crystal  symmetry  system  method  remark  calculated band gap [eV]  experimental value
VMoTe2  P-3m1  on the lattice of VMoSe2  DFT (PBEsol)  doubtful  0.00  -
B2 caesium bromide  -  same cell size and shape as CsCl  GW (G0W0 from PBE)  -  6.78  unstrained CsBr (CsCl type, Pm-3m): band gap = 7.3 eV (mostly low-temperature values)
ordered Ge0.5Si2.5N4  I-4  (100)-plane biaxial strain: +4.5%, cell clamped out of plane  r2SCAN+D3(BJ)-ATM  -  3.41  -
SiGe2N4  P21/m  -  DFT (PBE)  -  2.67  -
Zr3NbC4  R-3m  -1% biaxial strain in the (0001) plane  r2SCAN meta-GGA  -  0.00  -
CoIrGe2  P21  -  HSE06 hybrid DFT  doubtful: the gap is so narrow that the bands may be crossed or inverted  0.11  -
SnTiS4  I-4m2  under 3 GPa  AM05  -  0.36  -
ordered In0.75Ga0.25Se  P3m1  -1% biaxial strain parallel to (0001)  HSE06@PBE  -  1.16  -
CdGeS3  R3m  -  PBE+D3(BJ)  -  0.00  -
Mg2CaAs2  P-3m1  -  PBE+D4  -  1.38  -
GeSi5  P3m1  -  GW (G0W0 from PBE)  -  1.03  -
Al8Cu3Pt  C222  +1.5% biaxial strain parallel to (001)  DFT (PBE)  -  0.00  -